According to r²SCAN on HSE06 geometries, a nearest-neighbor $\mathrm{Hf_{Al}}$–$\mathrm{Hf_{Al}}$ pair in sapphire (aluminium oxide) (charge -1, spin 1/2, about Ci symmetry, nucleus: O with 3 Al at 1.83 to 2.11 Å and 1 Hf at 2.13 Å, 2.13 Å from the atom with the most spin, mean of 2 alike) (remark: in a test radical the isotropic part was over 25% off the all-electron value) has a ¹⁷O A$_{iso}$ of -10.3 MHz and a ¹⁷O dipolar hyperfine coupling T (A∥ = a$_{iso}$ + 2T) of -4.36 MHz.

According to DD-PBE0 on HSE06 geometries, $\mathrm{Sc_{Hf}}$ in HfO$_{2}$ (hafnium dioxide) [Pca2$_{1}$] (charge 0, spin 1/2, about C1 symmetry, nucleus: O with 2 Hf at 2.02 to 2.11 Å and 1 Sc at 2.16 Å, 2.68 Å from the atom with the most spin) (remark: a lower, rearranged state exists; the electron may be partly the host's own) has a ¹⁷O A$_{iso}$ of -5.45 MHz, a ¹⁷O dipolar hyperfine coupling T (A∥ = a$_{iso}$ + 2T) of -7.70 MHz and a site spin magnetisation (Voronoi-cell integration) of 0.043 electrons.

At the hybrid DFT (HSE06) level, Cl on O's site next to Nb on Zr's site in monoclinic ZrO2 [P21/c] (charge 0, spin 1, on the O site with 3 Zr at a mean 2.09 Å, about C1 symmetry, nucleus: O with 3 Zr at 2.14 to 2.29 Å and 1 Nb at 2.23 Å, 2.23 Å from the atom with the most spin) shows a ¹⁷O A$_{iso}$ of 1.01 MHz, a ¹⁷O dipolar hyperfine coupling T (A∥ = a$_{iso}$ + 2T) of 1.70 MHz, an oxygen-17 quadrupole coupling constant (QCC) of -1.60 MHz, a quadrupole asymmetry parameter of 0.20, a site spin magnetisation (Voronoi-cell integration) of 0.054 electrons and a local p-channel spin population (PAW-sphere projection) of 0.010 electrons.

According to hybrid DFT (HSE06), a nearest-neighbor $\mathrm{Fe_{Ga}}$–$\mathrm{Ca_{Ga}}$ pair in monoclinic gallia (charge +1, spin 3/2, on the Ga site with 6 O at a mean 2.00 Å and the Ga site with 6 O at a mean 2.00 Å, about C1 symmetry, nucleus: O with 1 Fe at 1.74 Å, 1 Ga at 1.92 Å and 1 Ca at 2.28 Å, 1.74 Å from the atom with the most spin) (remark: the ground state is unsure) has a ¹⁷O A$_{iso}$ of -11.7 MHz, a ¹⁷O dipolar hyperfine coupling T (A∥ = a$_{iso}$ + 2T) of 10.2 MHz, an oxygen-17 quadrupole coupling constant (QCC) of -7.05 MHz, a quadrupole asymmetry parameter of 0.14, a site spin magnetisation (Voronoi-cell integration) of 0.200 electrons and an integrated s spin density inside the atomic PAW sphere of 0.005 electrons.

At the DD-PBE0 on HSE06 geometries level, F on O's site next to Sc on Mg's site in MgO [Fm-3m] (charge +1, spin 1/2, about C2v symmetry, nucleus: O with 5 Mg at 2.04 to 2.12 Å and 1 Sc at 2.16 Å, 2.16 Å from the atom with the most spin) shows a ¹⁷O A$_{iso}$ of 0.88 MHz, a ¹⁷O dipolar hyperfine coupling T (A∥ = a$_{iso}$ + 2T) of -4.50 MHz, an oxygen-17 quadrupole coupling constant (QCC) of -0.72 MHz and a site spin magnetisation (Voronoi-cell integration) of 0.039 electrons.

At the r²SCAN on HSE06 geometries level, a nearest-neighbor $\mathrm{H_{i}}$–$\mathrm{Sr_{Hf}}$ pair in HfZrO$_{4}$ (HZO) [Pc] (polar orthorhombic phase, Hf and Zr in alternate (001) planes, charge 0, spin 1/2, about C1 symmetry, nucleus: O with 2 Hf at 2.04 to 2.14 Å and 1 Zr at 2.17 Å, 4.56 Å from the atom with the most spin) (remark: this charge is never the stable one; in a test radical the isotropic part was over 25% off the all-electron value) shows a ¹⁷O A$_{iso}$ of -4.55 MHz and a ¹⁷O dipolar hyperfine coupling T (A∥ = a$_{iso}$ + 2T) of -4.45 MHz.

At the PBEsol on HSE06 geometries level, a nearest-neighbor $\mathrm{Cu_{i}}$–$\mathrm{Ge_{Si}}$ pair in alpha-quartz silicon dioxide (charge 0, spin 1/2, about C1 symmetry, nucleus: O with 2 Si at 1.65 to 1.66 Å and 1 Cu at 1.98 Å, 1.98 Å from the atom with the most spin) (remark: this charge is never the stable one) shows a ¹⁷O A$_{iso}$ of -23.9 MHz, a ¹⁷O dipolar hyperfine coupling T (A∥ = a$_{iso}$ + 2T) of -3.24 MHz and a site spin magnetisation (Voronoi-cell integration) of 0.024 electrons.